CsCl-type IrAl(110) / 4 atomic planes of bcc Ta(110) / CsCl-type IrAl(110) junction, stack listed bottom to top, 4:6:4 surface unit cells, maximum strain 3.1%, twist between close-packed rows of successive crystals 16° then 16° by PBEsol (remark: the same calculation in r2SCAN missed its lab check; an idealized interface) => work of adhesion (between the lower IrAl and the Ta) 4.38 J/m²
the bcc Mo(110) / one sheet of h-BN / bcc Mo(110) junction, listed from the bottom up, matched at 7:9:7 surface cells, strained by up to 1.3%, each crystal's close-packed rows turned from the last one's by 6° then 6°, taking the sheet's zigzag rows by r2SCAN+rVV10 (remark: the same calculation in r2SCAN missed its lab check; an idealized interface; a layer is distorted or partly rebuilt) => work of adhesion (between the lower Mo and the h-BN) 1.35 J/m²